NiCl2, two-dimensional crystal | LDA | total magnetic moment per atom 0.67 μB per atom
BaMnAl6 (No. 123) | PBEsol | total magnetic moment per atom 0.34 μB per atom